Computed values

When Ag2BrI [C2/m] (+3.6% shear strain between [010] and [100]) is calculated with GFN1-xTB (tight binding), the E_strain is 2.395 meV atom⁻¹ and the σ_shear is 0.787 GPa.

When ZrP2 (zirconium diphosphide) [#62] (-1% [010] uniaxial strain) is calculated with MACE-MPA-0 (machine-learned potential), the E_strain is 1.056 meV atom⁻¹ and the applied uniaxial stress (σ > 0 for tension) is -2.079 GPa.

When GeSi2O6 [#21] (biaxially strained by +3.6% in the (100) plane) is calculated with PBEsol, the E_strain is 19.73 meV atom⁻¹ and the mean biaxial stress (tension positive) is 6.011 GPa.

We ran GFN1-xTB (tight binding) on rutile ruthenium oxide (biaxially strained by +1.2% in the (001) plane) and found that its E_strain is 3.484 meV atom⁻¹ and its mean biaxial stress (tension positive) is 3.243 GPa.

When NaBa3N [#194] (-3% equibiaxial strain in (10-10), other strain components zero) is calculated with PET-OMat-S (machine-learned potential), the E_strain is 8.534 meV atom⁻¹ and the mean biaxial stress (tension positive) is -1.080 GPa.

We ran PET-MAD-S 1.6+D3(BJ) (machine-learned potential) on Al3AsSb2 [#156] (+4.5% [0001]/[1-100] shear strain) and found that its E_strain is 4.587 meV atom⁻¹ and its σ_shear is 1.260 GPa.

When Cs2ZrI6 [Fm-3m] (-1.6% biaxial strain in the (001) plane) is calculated with PET-OMAD-S (machine-learned potential), the E_strain is 1.395 meV atom⁻¹ and the mean biaxial stress (tension positive) is -0.341 GPa.

When FeCoPdNi [#47] (+3.6% [001]/[100] shear strain) is calculated with EAM (force field), the E_strain is 4.173 meV atom⁻¹ and the σ_shear is 3.023 GPa.

We ran r2SCAN on BaCaTi2O6 [#123] (biaxially strained by +3% in the (110) plane) and found that its E_strain is 23.50 meV atom⁻¹ and its mean biaxial stress (tension positive) is 10.17 GPa.

We ran PBEsol on LiC [#71] (biaxially strained by +4.5% in the (001) plane) and found that its E_strain is 15.25 meV atom⁻¹ and its mean biaxial stress (tension positive) is 4.918 GPa.

We ran rev-vdW-DF2 on ScGe2SbTe5 [#156] (-1.6% [1-100] uniaxial strain) and found that its E_strain is 1.504 meV atom⁻¹ and its applied uniaxial stress (σ > 0 for tension) is -1.012 GPa.

We ran MACE-MPA-0 (machine-learned potential) on HfZrO4 [Pmmn] (+0.8% biaxial strain in the (001) plane) and found that its E_strain is 2.437 meV atom⁻¹ and its mean biaxial stress (tension positive) is 4.193 GPa.

We ran PBEsol on 2H-copper indium oxide [#194] (uniaxially strained by +3% along [0001], zero transverse strain) (remark: doubtful) and found that its E_strain is 11.88 meV atom⁻¹.

We ran PET-OMat-S+D3(BJ) (machine-learned potential) on Sn5MgO6 [#99] (+1.6% equibiaxial strain in (001), other strain components zero) and found that its E_strain is 4.518 meV atom⁻¹ and its mean biaxial stress (tension positive) is 2.582 GPa.

We ran MACE-MPA-0 (machine-learned potential) on FePtPdNi [#47] (-1% [010] uniaxial strain) and found that its E_strain is 0.675 meV atom⁻¹ and its applied uniaxial stress (σ > 0 for tension) is -1.563 GPa.

When La3Re2O10 [#12] (-2.25% equibiaxial strain in (001), other strain components zero) is calculated with SevenNet-l3i5 (machine-learned potential), the E_strain is 13.30 meV atom⁻¹ and the mean biaxial stress (tension positive) is -7.263 GPa.